{"formula": "Zr3WN6", "sg": "Cmc21", "xc": "r2SCAN", "calculated density [g cm⁻³]": 7.19, "energy above the convex hull of competing phases [meV/atom]": -11, "cohesive energy (E_coh) [eV/atom]": 6.79}